Computed values

| formula | symmetry | method | result |
|---|---|---|---|
| AcCd3P3 | P63/mmc | r2SCAN + SOC | band gap Eg including spin-orbit coupling (r2SCAN) 0.83 eV |
| AgNiPd2 | P4/mmm, #123 | r²SCAN | optical reflectivity R at 450 nm 59 %; optical reflectivity R at 550 nm 65 %; optical reflectivity R at 633 nm 68 %; optical reflectivity R at 650 nm 68 % |